{"compound": "interstitial oxygen close to the interface of SiO2 with the (11-20) face of 4H-SiC", "system": "depth of 1.0 Å in amorphous SiO2 from interface 2, 2 Si neighbor(s) in charge state +2, 2 Si neighbor(s) in charge state -2", "method": "TASK", "remark": "one site in one model; a metastable level in HSE06; its rebonding leaves an atom further out short of a bond; the same calculation in HSE06 missed its lab check", "transition level above valence band of 4H-SiC (0/-1) [eV]": 2.60, "transition level above valence band of 4H-SiC (-1/-2) [eV]": 1.49}